Calculated properties

[HSE12] Pd1 S6 Ti2 (No. 2): computed band gap E_g = 1.42 eV
[DFT (r2SCAN)] Al1 Ga1 In1 N4 Sc1 (No. 6), Cd(Sc), 1 out of 4: net spin magnetization integrated over the cell = 1 Bohr magnetons, largest on-site spin moment = 0.407 Bohr magnetons
[DD-RSH-CAM] calcium titanate-type magnesium aluminate: computed width of the largest electronic gap close to E_F = 9.382 eV, computed energy separation between the highest filled and lowest empty states = 9.382 eV
[AM05] Zr2VCN2 (Imm2), (010) surface, 6.7 Å film: total magnetic moment per atom = 0.05 μ_B/atom
[DFT (r2SCAN)] N1 Ti6 (No. 162), V(N)×, N-rich case, periodic cell with 28 atoms: E_f = 4.36 eV
[DFT (r2SCAN)] Ca1 Cu2 La2 O6 (No. 139): a = 3.806 Å, unit-cell parameter c = 19.36 Å, density = 6.406 g/cm^3, average nearest-neighbor distance = 2.110 Å, shortest interatomic contact = 1.903 Å [experiment: a = 3.834, c = 19.517 Å]
[DFT-PBEsol] Hf1 N4 Zr3(110) surface (No. 123), slab thickness = 11.4 Å: workfunction = 2.32 eV
[r2SCAN-L] Ge1 Si15 (No. 25), Siᵢ×, Si-rich case, periodic cell with 32 atoms (remark: doubtful: it includes the strain energy of another functional's geometry): E_f = 4.42 eV
[DFT (r2SCAN)] Ge1 Si6 Sn1 (No. 156), V(Si)× (site 5 of 6), supercell of 32 atoms: average nearest-neighbor outward relaxation at the defect site = -0.499 Å, maximum displacement of a host atom from its unrelaxed position = 2.075 Å
[SOGGA] Br6 K1 Na1 Pb2 (No. 146), Sb(Pb) (site 1 of 2), 1 out of 6 (remark: doubtful: the moment doesn't fit the electron count, so bands are partly filled on this k-mesh): computed width of the largest electronic gap close to E_F = 1.823 eV, computed energy separation between the highest filled and lowest empty states = 0.000 eV
[hybrid DFT (HSE06)] CaAuSb (P63mc), (11-20) surface, 4.6 Å film (remark: doubtful: it includes the strain energy of another functional's geometry): E_surf = 0.77 J m⁻²
[DFT-PBEsol] Mg1 Mn1 Pt1 Rh1, thin (110)-oriented layer, around 9 angstroms thick, outermost magnesium swapped out for zinc: average DOS within approximately ±0.2 eV of the Fermi level = 0.707 states/eV per atom, spin polarization ratio near the Fermi energy = 31.00 %, largest on-site spin moment = 3.944 Bohr magnetons
[DFT-PBEsol] La1 Mg1 Sn6 (No. 123), Mg(La)×, supercell of 32 atoms: average DOS within approximately ±0.4 eV of the Fermi level = 0.469 states/eV per atom
[rev-vdW-DF2] HfSnSe4 (P-3m1), In substituting for Hf, 1 in 4: a = 3.839 Å, unit-cell parameter c = 12.00 Å, ⟨d⟩ from the doped site to its 6 NNs = 2.770 Å, volumetric strain based on volume per atom = -0.690 %
[GW (G0W0 from r2SCAN)] hexagonal chromium disilicide: computed width of the largest electronic gap close to E_F = 0.526 eV, computed energy separation between the highest filled and lowest empty states = 0.526 eV [experiment: band gap = 0.35 eV (C40, thermal gap, resistivity and Hall effect)]
[r2SCAN+SOC] Au3 Sc4 Sn1 (No. 166), Ge(Sn), 1 out of 4: average DOS within approximately ±0.4 eV of the Fermi level = 0.645 states/eV per atom